DFT results

| crystal | case | theory | total magnetic moment per atom [μB/atom] |
|---|---|---|---|
| PtCrSb₂ | slab model of the (101̄0) surface, ~7 Å thick, outermost Sb replaced by P | DFT (PBEsol) | 0.79 |